Calculated properties

cubic SrSnO3 [Pm-3m], +2% uniaxial strain along [001]
functional: rigid-ion Morse (force field)
E_strained − E_unstrained: 3.853 meV atom⁻¹
uniaxial stress (+ tensile, − compressive): 4.457 GPa

Al₃Ga₂As₅ [R3m], -3% isotropic strain within the (10-10) plane
functional: PET-OMat-S (machine-learned potential)
E_strained − E_unstrained: 18.95 meV atom⁻¹
average in-plane stress (tensile positive): -4.354 GPa

Ni₃CoSi₂ [P2₁/m], +1.2% isotropic strain within the (001) plane
functional: PET-OMat-S (machine-learned potential)
E_strained − E_unstrained: 2.951 meV atom⁻¹
average in-plane stress (tensile positive): 3.566 GPa

In₃GaSb₄ [Amm2], +2.4% uniaxial deformation along [010]
functional: SevenNet-l3i5 (machine-learned potential)
E_strained − E_unstrained: 2.218 meV atom⁻¹
uniaxial stress (+ tensile, − compressive): 0.847 GPa

Zr₂HfN₃ [I4/mmm], +2% isotropic strain within the (100) plane
functional: optB86b-vdW
E_strained − E_unstrained: 14.32 meV atom⁻¹
average in-plane stress (tensile positive): 9.581 GPa

Ga₃P₂As [P3m1], +1.5% uniaxial deformation along [0001]
functional: DFT-LDA
E_strained − E_unstrained: 2.240 meV atom⁻¹
uniaxial stress (+ tensile, − compressive): 2.349 GPa

wurtzite SiC, shear strain of +2.25% between the [1-100] and [0001] directions
functional: CHGNet 0.3.0 (machine-learned potential)
E_strained − E_unstrained: 0.754 meV atom⁻¹
shearing stress: 1.094 GPa

double perovskite AgCs₂AsCl₆, -1.2% uniaxial deformation along [001]
functional: GGA-PBE
E_strained − E_unstrained: 0.349 meV atom⁻¹
uniaxial stress (+ tensile, − compressive): -0.282 GPa

anatase-type ZrO₂ [I4₁/amd], +1.5% isotropic strain within the (001) plane
functional: PET-OMat-S (machine-learned potential)
E_strained − E_unstrained: 5.274 meV atom⁻¹
average in-plane stress (tensile positive): 3.833 GPa

BiSbSe₂Te [R3m], -2% uniaxial deformation along [1-100]
functional: PET-OMAD-S+D3(BJ) (machine-learned potential)
E_strained − E_unstrained: 1.881 meV atom⁻¹
uniaxial stress (+ tensile, − compressive): -1.003 GPa

MoSTe [R3m], +3% isotropic strain within the (0001) plane
functional: PBE+rVV10L
E_strained − E_unstrained: 21.99 meV atom⁻¹
average in-plane stress (tensile positive): 5.316 GPa

W₂SSe₃ [P3m1], +0.75% uniaxial deformation along [1-100]
functional: rVV10
E_strained − E_unstrained: 0.533 meV atom⁻¹
uniaxial stress (+ tensile, − compressive): 1.307 GPa